Task: estimate the ωB97X-D3(BJ) result for gaseous MoF3Cl⁻ (quartet, anion of: chlorotrifluoromolybdenum).
Answer: center–ligand internuclear distance R(Mo–F) 1.927 Å, interatomic distance d(Mo-Cl) 2.393 Å, smallest Cl–Mo–F bond angle 90 degrees, maximum bond angle θ(Cl-Mo-F) 180 degrees, smallest F–Mo–F bond angle 90 degrees and widest angle at molybdenum between two Mo–F bonds 179 degrees

Task: estimate the ωB97X-V result for a reaction intermediate of MoF₅ + Al(CH₃)₂Cl → MoClF₄ + Al(CH₃)₂F (ligand exchange, gas phase) (doublet, with both the old and the new bonds).
Answer: Mo–F distance (bond broken in the reaction) 2.07 Å, Mo–F Mayer BO (bond cleaved in the reaction) 0.39, Al–Cl distance (bond broken in the reaction) 2.38 Å, Al–Cl Mayer BO (bond cleaved in the reaction) 0.48, Mo–Cl distance (bond formed in the reaction) 2.47 Å and Mayer bond order of the Mo–Cl bond formed in the reaction 0.73